Calculated properties

When S5TeW3 (C2/m) (elements: S and Te) is calculated with r²SCAN, the ΔE for the lowest-energy S↔Te site swap is -0.16 eV.